Simulation summary

When ordered Cd0.75Zn0.25Te0.5Se0.5 in Cmm2, No. 35 is calculated with LDA, the hole mass (harmonic mean over directions) is 0.128 m_e.
When ordered PbS0.4Se0.6 in C2/m, No. 12 is calculated with r2SCAN (remark: doubtful), the hole mass (harmonic mean over directions) is 0.143 m_e.
We ran r2SCAN on ordered Sn0.5Ge0.5O2 in Pnc2, No. 30 (+3% biaxial strain in the (001) plane) (remark: doubtful) and found that its hole mass (harmonic mean over directions) is 1.800 m_e and its energy relative to the unstrained cell is 22.37 meV/atom.
When ordered Sn0.25Si0.75O2 in C2/m, No. 12 (-1% biaxial strain in the (010) plane) is calculated with PBE, the hole mass (harmonic mean over directions) is 1.346 m_e, the energy relative to the unstrained cell is 2.577 meV/atom and the mean in-plane stress, positive in tension is -4.284 GPa.
When HfWO5 in Pm, No. 6 (+2.4% shear strain between [010] and [001]) is calculated with r2SCAN, the hole mass (harmonic mean over directions) is 2.215 m_e, the energy relative to the unstrained cell is 0.877 meV/atom and the shear stress is 1.139 GPa.
When ordered SnS1.25Se0.75 in R3m, No. 160 (-0.75% uniaxial strain along [1-100]) is calculated with r2SCAN, the hole mass (harmonic mean over directions) is 0.709 m_e, the energy relative to the unstrained cell is 0.349 meV/atom and the uniaxial stress, positive in tension is -0.552 GPa.
We ran PBE on Sc4In3N7 in R-3m, No. 166 (R-3m order with 14% unlike pairs) and found that its hole mass (harmonic mean over directions) is 0.426 m_e.
When ordered Hg0.125Cd0.875S0.75Se0.25 in Cm, No. 8 is calculated with LDA, the hole mass (harmonic mean over directions) is 0.173 m_e.
When Sr2TiSnO6 in I4/m, No. 87 (-4.5% biaxial strain in the (100) plane) is calculated with GLLB-SC (remark: doubtful), the hole mass (harmonic mean over directions) is 1.389 m_e.
We ran SCAN on LaSnAlTiO6 in F-43m, No. 216 (+2% uniaxial strain along [111]) (remark: doubtful) and found that its hole mass (harmonic mean over directions) is 0.994 m_e.
When kutnahorite (CaMnC2O6) is calculated with PBEsol (remark: doubtful), the hole mass (harmonic mean over directions) is 3.567 m_e.
When Zn3SeTe2 in Imm2 is calculated with LDA, the hole mass (harmonic mean over directions) is 0.194 m_e, the shear modulus (Hill average) is 23.90 GPa, the Young's modulus (Hill average) is 62.76 GPa, the Poisson's ratio (Hill average) is 0.313 and the longitudinal speed of sound in a polycrystal is 3.942 km/s.
We ran GLLB-SC on AlNbO4 in Imm2, No. 44 (remark: doubtful) and found that its hole mass (harmonic mean over directions) is 2.089 m_e.
When ScGaO3 in Cm, No. 8 (-2.4% biaxial strain in the (010) plane, other dimensions held) is calculated with PBE (remark: doubtful), the hole mass (harmonic mean over directions) is 2.214 m_e.
When LuInGa2O6 in P-3m1, No. 164 is calculated with PBEsol, the hole mass (harmonic mean over directions) is 1.991 m_e, the shear modulus (Hill average) is 78.82 GPa, the Young's modulus (Hill average) is 207.3 GPa, the elastic constant C11 is 279.0 GPa, the elastic constant C12 is 140.5 GPa and the elastic constant C13 is 143.2 GPa.
We ran MS2 on GaBP2 in P3m1, No. 156 and found that its hole mass (harmonic mean over directions) is 0.329 m_e.
When CsNaClI in R3m is calculated with LDA, the hole mass (harmonic mean over directions) is 1.014 m_e.
We ran PBE+D3(BJ) on ScAgBr4 in P2/m, No. 10 (-1.6% uniaxial strain along [001]) and found that its hole mass (harmonic mean over directions) is 1.019 m_e, its energy relative to the unstrained cell is 0.661 meV/atom and its uniaxial stress, positive in tension is -0.431 GPa.
We ran WC on BaSr2Zr3O9 in Cmmm, No. 65 (remark: doubtful) and found that its hole mass (harmonic mean over directions) is 1.214 m_e.
When In2TeSe in R3m (at 4 GPa) is calculated with PBE+D3(BJ) (remark: doubtful: the gap is so narrow that the bands may be inverted), the hole mass (harmonic mean over directions) is 0.246 m_e.
We ran PBEsol on BaAlBO3F2 in P-62c, No. 190 (-1.5% biaxial strain in the (0001) plane, other dimensions held) (remark: doubtful) and found that its hole mass (harmonic mean over directions) is 3.886 m_e.
When PbGe4STe4 in R3m, No. 160 is calculated with r2SCAN, the hole mass (harmonic mean over directions) is 0.278 m_e.
We ran LDA on ordered LiTa0.5Nb0.5O3 in P4/m, No. 83 (remark: doubtful) and found that its hole mass (harmonic mean over directions) is 1.765 m_e.
When Cd5S4Se in Imm2 (-1.2% uniaxial strain along [001]) is calculated with PBEsol, the hole mass (harmonic mean over directions) is 0.266 m_e, the energy relative to the unstrained cell is 0.351 meV/atom and the uniaxial stress, positive in tension is -0.310 GPa.
When cation-ordered wurtzite Zn3WN4 is calculated with PBEsol, the hole mass (harmonic mean over directions) is 1.353 m_e.
We ran r2SCAN on YGaAl2N4 in C2/m, No. 12 (+1% uniaxial strain along [100]) (remark: doubtful) and found that its hole mass (harmonic mean over directions) is 0.494 m_e.
When ordered Sc0.25Ga0.25Al0.5N in P-42m, No. 111 is calculated with LDA, the hole mass (harmonic mean over directions) is 2.633 m_e.
When Ba3Ti2SnO9 in Pmm2 is calculated with revTPSS (remark: doubtful), the hole mass (harmonic mean over directions) is 1.157 m_e.
We ran LDA on PbMgSSe in R3m, No. 160 and found that its hole mass (harmonic mean over directions) is 0.999 m_e.
When Ga2AlAs3 in Imm2, No. 44 (+1.6% uniaxial strain along [010]) is calculated with PBE+D3, the hole mass (harmonic mean over directions) is 0.110 m_e, the energy relative to the unstrained cell is 1.947 meV/atom and the uniaxial stress, positive in tension is 1.659 GPa.
We ran revPBE+D3(BJ) on ordered GaSe0.5S0.5 in P-6m2, No. 187 (+2% uniaxial strain along [1-100], other dimensions held) and found that its hole mass (harmonic mean over directions) is 0.304 m_e.
When ordered W0.5Mo0.5Se0.5TeS0.5 in P3m1, No. 156 (+0.5% biaxial strain in the (0001) plane) is calculated with r2SCAN, the hole mass (harmonic mean over directions) is 0.928 m_e.